Simulation summary

| Compound | Space group | Theory | net spin moment [μB per atom] |
|---|---|---|---|
| Cd4ZnSe5 | Cmc21 | HSE06+D3 | 0.00 |